Computed values

We ran MACE-MPA-0 (machine-learned potential) on BiSbS4 in Cm (remark: doubtful: it includes the strain energy of another functional's geometry) and found that its energy of mixing from BiS2 and SbS2 in the C2/m structure is 7.259 meV/atom.